Calculated properties

[DFT (LDA)] IrRh3 (space group I4/mmm): density of states within about 0.2 eV of the Fermi energy = 1.156 states/eV per atom, Fermi velocity averaged over the Fermi surface = 4.888 10⁵ m/s